DFT results

With rev-vdW-DF2, we obtain for Ca3PdIn3Sn2 (10-10) (P-62m) (19.6 Å slab) (remark: doubtful: it includes the strain energy of another functional's geometry) a surface energy of 0.78 J/m2.

Calculations on La5Ag4Cu (1 0 1) (P4/mmm) (10.8 Å slab) with HSE06 hybrid DFT (remark: doubtful: it includes the strain energy of another functional's geometry) yield a surface energy of 0.94 J/m2.

Calculations on Sc5Ag4Zn (1 0 1) (P4/mmm) (13.2 Å slab) with MACE-MPA-0 (machine-learned potential) yield a surface energy of 1.34 J/m2.

With HSE06 hybrid DFT, we obtain for the (1 1 0) surface of trinickel boride (Ni3B) (I-4) (11.8 Å slab) (remark: doubtful: it includes the strain energy of another functional's geometry) a surface energy of 2.03 J/m2.

Calculations on Ge9C (1 0 0) (Imm2) (3.8 Å slab) with r2SCAN meta-GGA yield a surface energy of 0.80 J/m2.

With PET-OMAD-S (machine-learned potential), we obtain for the (100) surface of SrPd2P4 (I4/mmm) (13.8 Å film) a surface energy of 0.66 J/m2.

Calculations on the (100) surface of MgZn2S2Se (Imm2) (3.9 Å film) with DFT (PBEsol) yield a surface energy of 0.41 J/m2.

Calculations on the (110) surface of ZnBr2 (I-42d) (8.2 Å film) with SOGGA (remark: doubtful: it includes the strain energy of another functional's geometry) yield a surface energy of 0.23 J/m2.

With PET-MAD-S 1.6 (machine-learned potential), we obtain for CsSnSb (1 1 0) (C2/m) (8.4 Å slab) a surface energy of 0.35 J/m2.

Calculations on Rb2MgCl2I2 (1 0 0) (I4/mmm) (12.7 Å slab) with mBEEF (remark: doubtful: it includes the strain energy of another functional's geometry) yield a surface energy of 0.20 J/m2.

With HSE06 hybrid DFT, we obtain for the (001) surface of La2CrO6 (C2/c) (12.0 Å film) a surface energy of 0.62 J/m2.

With DFT (PBEsol), we obtain for MgScGa (1 0 0) (Pnma) (13.0 Å slab) a surface energy of 1.37 J/m2.

With MACE-MPA-0 (machine-learned potential), we obtain for Mg3Y3IrPt2 (10-10) (P-62m) (6.3 Å slab) a surface energy of 1.07 J/m2.

Calculations on the (10-10) surface of tungsten tetraboride (WB4) (P63/mmc) (10.2 Å slab) with MS-PBEl (remark: doubtful: it includes the strain energy of another functional's geometry) yield a surface energy of 2.92 J/m2.

Calculations on Ru2Ni3Al5 (1 0 0) (Cmmm) (4.1 Å slab) with r2SCAN meta-GGA yield a surface energy of 2.23 J/m2.

With DFT (PBEsol), we obtain for ordered PbS0.4Se0.6 (0 1 0) (Immm) (12.1 Å slab) a surface energy of 0.22 J/m2.